Crystal; Case; Functional; Remark; Core-level Ti 2p3/2 binding energy (from the Fermi level, calibrated to one measured line) [eV]
clean C54-TiSi2(001) slab; "surface Ti atom (bonded to H and 8 Si, and to Si of the adsorbate; level with the adsorbate-free surface's top heavy atom; one of 2 alike) beside intact adsorbed SiH3, adsorbed at an areal density of 0.64/nm²"; PBEsol ΔSCF on r2SCAN+rVV10 geometries; "its lab check passed, but had no case like this; the thin slab distorts; the surface is metastable, as it has a lower form; its calibration, in a metal, may not carry over"; 453.86